Simulation summary

Q: What does r2SCAN+rVV10 give for Be-doped wurtzite Zn$_{0.67}$Mg$_{0.33}$O with Be on 4.17% of cation sites (fully relaxed Zn$_{30}$Mg$_{16}$Be$_{2}$O$_{48}$ supercell, one special quasi-random structure)?
A: The average Z*$_{Born}$(O) for directions perpendicular to c is -1.96 e and the mean Born dynamical charge of O along [0001] or [001] (c axis) is -2.02 e.

Q: What does r2SCAN+rVV10 give for wurtzite Zn0.67Mg0.33O with Sc on 12.5% of the cation sites and compensating vacancies on 6.25% of the cation sites (stress-free, one quasi-random Zn23Mg16Sc6O48 cell)?
A: The average Z*$_{Born}$(O) for directions perpendicular to c is -1.98 e and the mean Born dynamical charge of O along [0001] or [001] (c axis) is -2.09 e.